Computed values

the gas-phase oxidative addition Ru(Me-amd)2(CO) + HI → RuH(Me-amd)2I(CO), Me-amd: N,N'-dimethylacetamidinate by ωB97X-D3(BJ) (remark: the path may end in a higher isomer of the product) -> Ru Hirshfeld charge (product) 0.45 e
gas-phase oxidative addition Ru(PhEt) + SiHCl3 → RuH(SiCl3)(PhEt), PhEt: ethylbenzene by ωB97X-D3(BJ) (remark: an atom bridges the metal and another atom in the product) -> Ru Hirshfeld charge (product) 0.17 e